Calculated properties

* Fm-3m Au(111) on I-4 ZnGa2S4(100): r²SCAN+rVV10 shortest nearest-neighbor distance across the interface 2.37 Å, potential step due to the interface dipole -0.780 eV